Simulation summary

| Compound | Symmetry | Theory | Result |
|---|---|---|---|
| tetragonal Ca1 Ir1 Si3 | #107 | Eliashberg theory (on r²SCAN's linear response, with PBEsol's spin-orbit correction) | coherence length without defects in r2SCAN, with any correction for spin-orbit coupling 129 nm; product of λ and the phonons' mean square energy in r2SCAN, with any correction for spin-orbit coupling 419 meV²; logarithmic mean energy of the phonons that couple in r2SCAN, with any correction for spin-orbit coupling 20.0 meV |
| Hf3SnO8 | P1 | DD-r²SCANH with spin-orbit coupling | calculated band gap 6.28 eV |